DFT results

crystal & symmetry & case & theory & remark & result \\
\hline
Li2InPb & P63/mmc & - & r²SCAN & - & average DOS within approximately ±0.2 eV of the Fermi level 0.419 states/eV per atom \\
tungsten (W) & - & - & GGA-PBE & - & average DOS within approximately ±0.2 eV of the Fermi level 0.449 states/eV per atom; average Fermi velocity 7.865 10⁵ m/s \\
tetragonal PdPt & No. 123 & on the lattice of NiPt & GGA-PBEsol & - & average DOS within approximately ±0.2 eV of the Fermi level 1.339 states/eV per atom; average Fermi velocity 4.382 10⁵ m/s; isotropic shear modulus μ (Hill approximation) 130.7 GPa; Hill-averaged Young's modulus 360.2 GPa; elastic stiffness c11 633.9 GPa; elastic stiffness c12 377.1 GPa \\
CoRu & Pm-3m & - & RPBE & - & average DOS within approximately ±0.2 eV of the Fermi level 1.963 states/eV per atom; average Fermi velocity 2.986 10⁵ m/s; spin polarisation near the Fermi level -33.30 %; maximum site-projected spin moment 1.631 μB \\
HfVS$_4$ & - & 2D sheet, +1.6% uniaxial strain in its plane, at right angles to a shortest lattice vector & LDA & - & average DOS within approximately ±0.2 eV of the Fermi level 0.539 states/eV per atom; spin polarisation near the Fermi level 82.91 %; maximum site-projected spin moment 0.924 μB \\
hexagonal ZrCuPb & No. 194 & -1.2% biaxial strain in the (0001) plane & PW91 & - & average DOS within approximately ±0.2 eV of the Fermi level 0.389 states/eV per atom; strain energy per atom 3.007 meV/atom; average in-plane stress (σ$_{xx}$ + σ$_{yy}$)/2 (tensile > 0) -2.272 GPa \\
Fe5Co4Pd & P4/mmm & - & GGA-PBEsol & doubtful & average DOS within approximately ±0.2 eV of the Fermi level 0.737 states/eV per atom \\
tetragonal Li$_2$CrCoP$_2$ & No. 115 & - & SCAN & doubtful & average DOS within approximately ±0.2 eV of the Fermi level 0.287 states/eV per atom; spin polarisation near the Fermi level 0.63 %; maximum site-projected spin moment 2.241 μB \\
tetragonal tungsten disilicide & No. 139 & -0.75% uniaxial strain along [100] & optB88-vdW & - & average DOS within approximately ±0.2 eV of the Fermi level 0.094 states/eV per atom; strain energy per atom 0.878 meV/atom; tension-positive uniaxial stress -2.789 GPa \\
tetragonal PtNi$_3$Ge$_4$ & No. 123 & - & GGA-PBE & - & average DOS within approximately ±0.2 eV of the Fermi level 0.523 states/eV per atom \\
TiZrPTe$_2$ & - & 2D sheet, +4.8% uniaxial strain in its plane, at right angles to a shortest lattice vector, other dimensions held & GGA-PBE & - & average DOS within approximately ±0.2 eV of the Fermi level 0.440 states/eV per atom; strain energy per atom 18.23 meV/atom; uniaxial stress as force per unit width (positive for tension) 4.920 N/m \\
rhombohedral AgCu$_2$Sn & No. 166 & - & LDA (VWN) & - & average DOS within approximately ±0.2 eV of the Fermi level 0.237 states/eV per atom \\
RuNiCu2 & Cm & - & LDA & - & average DOS within approximately ±0.2 eV of the Fermi level 1.283 states/eV per atom; average Fermi velocity 2.015 10⁵ m/s; maximum site-projected spin moment 0.000 μB \\
orthorhombic ZrNiSi$_2$ & No. 31 & +1.5% biaxial strain in the (100) plane, other dimensions held & GGA-PBE & - & average DOS within approximately ±0.2 eV of the Fermi level 0.295 states/eV per atom; strain energy per atom 6.239 meV/atom; average in-plane stress (σ$_{xx}$ + σ$_{yy}$)/2 (tensile > 0) 4.321 GPa \\
rhombohedral AuInTeSe & No. 160 & - & LAK & - & average DOS within approximately ±0.2 eV of the Fermi level 0.515 states/eV per atom; average Fermi velocity 5.836 10⁵ m/s \\
CuIn4 & C2/m & - & r²SCAN & doubtful: it relaxed to a cell whose proportions differ from the given one's by over 8% & average DOS within approximately ±0.2 eV of the Fermi level 0.400 states/eV per atom \\
hexagonal WSiC$_2$ & No. 186 & -3% biaxial strain in the (0001) plane & GGA-PBEsol & - & average DOS within approximately ±0.2 eV of the Fermi level 0.465 states/eV per atom; average in-plane stress (σ$_{xx}$ + σ$_{yy}$)/2 (tensile > 0) -16.45 GPa \\
tetragonal Na$_2$Al$_2$SiSn & No. 99 & - & GGA-PBE & doubtful & average DOS within approximately ±0.2 eV of the Fermi level 0.183 states/eV per atom \\
tetragonal YHfRu$_2$ & No. 123 & -3.6% biaxial strain in the (001) plane, other dimensions held & PW91 & - & average DOS within approximately ±0.2 eV of the Fermi level 0.375 states/eV per atom; average Fermi velocity 7.341 10⁵ m/s \\
tetragonal TiNbO$_4$ & No. 119 & +1.12% shear strain between [100] and [001] & GGA-PBE & - & average DOS within approximately ±0.2 eV of the Fermi level 0.567 states/eV per atom; spin polarisation near the Fermi level 60.20 %; maximum site-projected spin moment 0.417 μB; strain energy per atom 0.114 meV/atom; σ$_{shear}$ 0.269 GPa \\
monoclinic PtIr$_3$Ge$_4$ & No. 6 & - & PW91 & - & average DOS within approximately ±0.2 eV of the Fermi level 0.333 states/eV per atom \\
HfNbAlC & P-3m1 & +3% uniaxial strain along [0001] & r²SCAN & - & average DOS within approximately ±0.2 eV of the Fermi level 0.331 states/eV per atom; strain energy per atom 10.49 meV/atom; tension-positive uniaxial stress 7.174 GPa \\
rhombohedral Co$_2$PtNi$_2$ & No. 166 & +1.6% biaxial strain in the (0001) plane & GGA-PBEsol & - & average DOS within approximately ±0.2 eV of the Fermi level 1.287 states/eV per atom; spin polarisation near the Fermi level -74.54 %; maximum site-projected spin moment 1.789 μB; average in-plane stress (σ$_{xx}$ + σ$_{yy}$)/2 (tensile > 0) 7.639 GPa \\
rhombohedral PdAu & No. 166 & +1% biaxial strain in the (0001) plane, other dimensions held & SCAN & - & average DOS within approximately ±0.2 eV of the Fermi level 0.614 states/eV per atom; average Fermi velocity 5.257 10⁵ m/s \\
monoclinic AlIn$_3$N$_2$As$_2$ & No. 6 & - & PBE+D3(BJ) & - & average DOS within approximately ±0.2 eV of the Fermi level 0.133 states/eV per atom \\
tetragonal NaTi$_2$CAs & No. 99 & - & GGA-PBE & doubtful & average DOS within approximately ±0.2 eV of the Fermi level 0.416 states/eV per atom \\
rhombohedral Hf$_3$ZrC$_4$ & No. 166 & -0.75% uniaxial strain along [0001] & GGA-PBE & - & average DOS within approximately ±0.2 eV of the Fermi level 0.141 states/eV per atom; strain energy per atom 0.949 meV/atom; tension-positive uniaxial stress -3.038 GPa \\
tetragonal Ta$_2$W$_2$TiC$_5$ & No. 139 & - & AM05 & - & average DOS within approximately ±0.2 eV of the Fermi level 0.376 states/eV per atom \\
monoclinic Sn$_3$Ge$_5$ & No. 8 & - & RPBE & - & average DOS within approximately ±0.2 eV of the Fermi level 0.130 states/eV per atom \\
rhombohedral RuCo$_3$Si$_4$ & No. 146 & +1.5% biaxial strain in the (0001) plane, other dimensions held & GGA-PBE & - & average DOS within approximately ±0.2 eV of the Fermi level 0.582 states/eV per atom; spin polarisation near the Fermi level -53.76 %; maximum site-projected spin moment 0.302 μB; average in-plane stress (σ$_{xx}$ + σ$_{yy}$)/2 (tensile > 0) 6.657 GPa \\
trigonal Sn$_4$SiGe$_3$ & No. 156 & -1.5% biaxial strain in the (0001) plane & PBE+rVV10L & - & average DOS within approximately ±0.2 eV of the Fermi level 0.132 states/eV per atom \\
orthorhombic Ta$_2$Nb$_3$P$_5$ & No. 71 & - & GGA-PBEsol & - & average DOS within approximately ±0.2 eV of the Fermi level 0.628 states/eV per atom \\